Simulation summary

Q: What does DFT (r2SCAN) give for an O self-interstitial in wurtzite ZnO (charge state 0)?
A: The Bader charge of Zn (one atom 2.9 Å from the defect's centre) is 1.29 e, the Bader charge of O (mean over 2 atoms 3.0 Å from the defect's centre) is -1.27 e, the Bader charge of O (one atom 3.1 Å from the defect's centre) is -1.27 e, the Bader charge of Zn (one atom 3.2 Å from the defect's centre) is 1.28 e, the Bader charge of O (mean over 2 atoms 3.3 Å from the defect's centre) is -1.27 e and the Bader charge of O (one atom 3.6 Å from the defect's centre) is -1.27 e.

Q: What does r2SCAN on r2SCAN+rVV10 geometries give for a surface Zn atom (bonded to 4 O; 1.7 Å below the adsorbate-free surface's top heavy atom) beside reacted ZnEt2 (split into C2H5Zn (on O) and C2H5 (on In)) on bare a-InGaZnO₄ surface (coverage = 0.86/nm2) (remark: one small patch, and a learned potential made the glass; other products may be lower)?
A: The Bader charge of Zn (ground state) is 1.29 e and the Bader charge of Zn (with the core hole, counting its charge) is 1.87 e.